First-principles data

Co2NiAgAl4 in Pmmm, Au substituting for Co (site 1 of 2), 25% Au
functional: DFT-PBE
electronic DOS in a window of about ±0.4 eV centered on the Fermi energy: 0.439 states/eV per atom
spin polarisation near the Fermi level: -14.75 %
M_tot per cell: 1.654 μB
max. atomic spin moment m_s: 0.690 μB

SnTi2ZrTe8 in P2/m, no. 10, substitutional In impurity at the Sn site, sublattice concentration 1/4
functional: r²SCAN+rVV10
electronic DOS in a window of about ±0.4 eV centered on the Fermi energy: 0.421 states/eV per atom

alumotantite (TaAlO4), (010) surface, 11.3 Å slab
functional: HSE06@PBE
E_vac − E_CBM: 3.04 eV

GeSiN2O in Cc, no. 9, (010) surface, 11.3 Å slab
functional: HSE06@PBE
calculated smallest valence-to-conduction band gap at the same k-point: 3.930 eV

Al2GaPAs2 in P3m1, no. 156, substitutional Ge impurity at the As site (next to 4 Al), sublattice concentration 1/8
functional: DFT-PBEsol
substitutional energy: 1.72 eV

Sn2S3Se in R-3m
functional: MACE-MPA-0+D3(BJ) (machine-learned potential)
bulk modulus: 48 GPa

PtSnS2Se2 in C2/m, no. 12, atomically thin sheet, 2-layer-thick film
functional: DFT-PBE
E_vac − E_CBM: 4.80 eV

wurtzite BP in P63mc, no. 186
functional: LAK
remark: doubtful: it includes the strain energy of another functional's geometry
E_f: -0.48 eV atom⁻¹
expt.: BP (cubic, F-43m): formation enthalpy -29 kcal/mol, or -0.629 eV/atom (295 K, from violet phosphorus)

Nb2CN in R-3m, no. 166, (10-10) surface, 4.5 Å slab
functional: DFT-PBE
WF: 3.88 eV

LaBa2SbO6 in C2/m, no. 12, (010) surface, 9.1 Å slab
functional: rev-vdW-DF2
remark: doubtful: it includes the strain energy of another functional's geometry
γ_surf: 1.48 J/m^2

AlGaInP3 in P3m1, no. 156
functional: PBE+D3(BJ)
average electron effective mass: 0.13 mₑ

ordered Ta0.5Nb0.5Co3 in P4/mmm, no. 123, substitutional Zr impurity at the Ta site, sublattice concentration 1/4
functional: MACE-MPA-0 (machine-learned potential)
substitutional energy: 0.41 eV

NaPt3B in P6/mmm, neutral Na vacancy (14-fold site), 30-atom cell, from the pure elements
functional: DFT (r2SCAN)
formation energy E_f: 1.65 eV

ZnGeO2 in Pm, no. 6
functional: DFT-PBEsol
average electron effective mass: 0.43 mₑ

Sn2CuPt in P-3m1, no. 164
functional: PET-OMAD-S (machine-learned potential)
bulk modulus: 104 GPa

CuNi2 in P-3m1, no. 164
functional: DFT-PBE
a-axis length: 2.503 angstrom
c: 6.174 angstrom

MgCdGa4O8 in R3m
functional: MACE-MPA-0 (machine-learned potential)
bulk modulus: 155 GPa

α-Ga2O3 in R-3c, no. 167
functional: DFT-PBE
density ρ: 6.159 g/cm³
average distance from each atom to its closest neighbor: 1.955 angstrom
a-axis length: 5.066 angstrom
c: 13.64 angstrom
average distance between Ga and its 6 nearest neighbours: 2.032 angstrom
expt.: density 6.46 g/cm³ (α), a = 4.982, c = 13.439 Å (corundum)

CoNi2Si6 in Immm, (100) surface, 7.6 Å film
functional: DFT-PBE
WF: 4.89 eV

D019 Co3Mo, (0001) surface, 8.2 Å slab
functional: DFT-PBEsol
net magnetization: 0.38 μB per atom

Hf3Se5Te in P3m1, no. 156, neutral Hf vacancy (site 1 of 3), 36-atom supercell
functional: PBE+D3(BJ)
mean outward relaxation of the nearest neighbours around the defect: 0.059 angstrom
displacement d_max of the most displaced host atom: 0.373 angstrom

fluorite-type CoSi2 in Fm-3m, no. 225, (111) surface, 18.4 Å slab
functional: DFT (LDA)
WF: 5.30 eV
expt.: CoSi2 (Fm-3m): work function 4.4 eV

ordered Ta0.5Nb0.5P in P-6m2, no. 187, (11-20) surface, 6.6 Å slab
functional: PET-OMAD-S (machine-learned potential)
γ_surf: 2.48 J/m^2

ScTaO4 in C2/c, neutral O vacancy (4-fold site), 24-atom cell
functional: hybrid DFT (HSE06)
calculated largest energy gap near the Fermi level: 2.986 eV
calculated energy gap between occupied and unoccupied states: 2.061 eV

beta-Y2Si2O7, neutral Si vacancy, 33-atom supercell
functional: PW91
M_tot per cell: 4 μB
max. atomic spin moment m_s: 0.942 μB

NbC in F-43m, no. 216, (110) surface, 3.4 Å slab
functional: rev-vdW-DF2
electronic DOS in a window of about ±0.2 eV centered on the Fermi energy: 1.063 states/eV per atom

θ-Al2Cu in I4/mcm, (101) surface, 9.4 Å film
functional: DFT-PBEsol
calculated VBM–CBM gap: 0.00 eV
expt.: bulk Al2Cu (Al2Cu type, I4/mcm): band gap 0 eV (a metal, no gap)

ZrHfSr2O6 in I4/m, no. 87, (100) surface, 5.8 Å slab
functional: DFT-PBE
valence band maximum below the vacuum level: 5.28 eV

MgCl2 in Pmma, no. 51, atomically thin sheet, 2-layer-thick film
functional: hybrid DFT (HSE06)
E_vac − E_CBM: 2.61 eV

NbTaNa2O6 in R-3, no. 148
functional: HSE06@PBE
calculated smallest valence-to-conduction band gap at the same k-point: 4.110 eV

HfNbAlC in P-3m1, Sc substituting for Hf, 1 in 8
functional: DFT-PBEsol
substitutional energy: 0.46 eV

HgCdSSe in R3m, no. 160, neutral Hg vacancy, 28-atom supercell
functional: DFT-PBE
remark: doubtful
M_tot per cell: 0.457 μB
max. atomic spin moment m_s: 0.044 μB